Interstitial H in Sc16Ni3Pd5 (space group R3m) was studied in DFT (r2SCAN), where its binding energy of one added H atom equals 1.03 eV, its volume that one added H atom takes up equals -0.7 Å³ and its change of the cell's net moment with one H atom added equals 0.00 μB.